With r2SCAN+rVV10, we obtain for TaCl5 adsorbed on a full inhibitor layer of aniline (bound by aniline → C6H6N* + ½ H2; 2.0 per nm²), less one molecule per cell, on bare (110) face of tungsten (simulation cell cross-section 1.48 nm²) a shortest distance from the molecule's Cl to the surface's W of 2.50 Å, a shortest distance from the molecule's Ta to the surface's W of 2.69 Å, a height of the precursor's Ta above the undisturbed layer's top heavy atom of -0.1 Å and a net Bader charge of the adsorbed molecule of -1.50 e.